Computed values

the GaAs(001)–TaIr interface was studied in DFT-r2SCAN, where its interface energy equals 1.38 J/m².
Within r2SCAN with HSE06 band edges, the GaN(10-10)–ZrOs<sub>2</sub> interface (remark: this method failed its lab check) is found to have an electron barrier of 0.87 eV and a hole barrier of 2.28 eV.
the orthorhombic InGaN<sub>2</sub>(010) [wurtzite (10-10)]/SiO<sub>2</sub>(001) [P4<sub>1</sub>2<sub>1</sub>2] interface was studied in r2SCAN+rVV10 with HSE06 band edges, where its valence offset (film less substrate) equals 2.72 eV and its conduction offset (film less substrate) equals -3.24 eV.
Within r2SCAN+rVV10, fcc Co(111) grown on hexagonal Ti<sub>5</sub>Si<sub>3</sub>(0001) is found to have a work of separation of 4.29 J/m², a shortest distance across of 2.27 Å and a contact potential of 0.77 eV.
Within r2SCAN with HSE06 band edges, the Si(110)–Ag<sub>3</sub>In interface (remark: this method failed its lab check) is found to have an electron barrier of 0.74 eV and a hole barrier of 0.38 eV.
R-3m KLaTe2(01-12) on P63/mmc SrCuAs(11-20) was studied in r2SCAN+rVV10, where its work of separation equals 0.88 J/m², its shortest distance across equals 2.51 Å and its interface dipole equals 1.44 eV.
Within r2SCAN+rVV10, the Be(0001)/LaScO<sub>3</sub>(100) interface is found to have a spacing of 1.14 Å.
Within r2SCAN with HSE06 band edges, WIr3 on SiGe(110) (remark: this method failed its lab check) is found to have an electron barrier of 0.78 eV and a hole barrier of 0.25 eV.
Within r2SCAN+rVV10, perovskite Ti<sub>3</sub>AlC(111) grown on cubic Si(111) is found to have a shortest distance across of 2.48 Å.
Within DFT-r2SCAN, C_Si at the abrupt SiO<sub>2</sub>/Si(001) interface (0.42×10¹⁴ per cm²) (remark: an idealized interface; this method failed its lab check) is found to have a segregation energy (from the interior of Si) of -0.93 eV and a potential step from the dopant (rise of SiO2's bands against Si's) of -0.02 eV.
Pm-3m PdCu3(100) on Pca21 HfO2(100) was studied in r2SCAN+rVV10 with HSE06 band edges (remark: this method failed a lab check: a barrier's change between two metals on one substrate), where its electron barrier equals 1.84 eV and its hole barrier equals 4.20 eV.
tetragonal Hf<sub>3</sub>Si<sub>2</sub>(100) grown on C15 YPt<sub>2</sub>(110) was studied in r2SCAN+rVV10, where its work of separation equals 3.98 J/m², its shortest distance across equals 2.37 Å and its contact potential equals -0.97 eV.
hexagonal V<sub>2</sub>AlC(0001) grown on orthorhombic PtO<sub>2</sub>(100) was studied in r2SCAN+rVV10 (remark: this method failed a lab check: work of separation), where its work of separation equals 5.90 J/m².
the Pd(111)/polar orthorhombic hafnia-type HfO<sub>2</sub>(110) interface was studied in r2SCAN+rVV10 with HSE06 band edges, where its electron barrier equals 3.46 eV.
Within DFT-r2SCAN, the Si(111)–Ta<sub>3</sub>Au interface is found to have an interface energy of 0.55 J/m².
Within r2SCAN+rVV10 with HSE06 band edges, trigonal GeO<sub>2</sub>(10-10) covered by cubic BaMoO<sub>3</sub>(111) (remark: this method failed a lab check: a barrier's change between two metals on one substrate) is found to have an electron barrier of 1.10 eV and a hole barrier of 4.33 eV.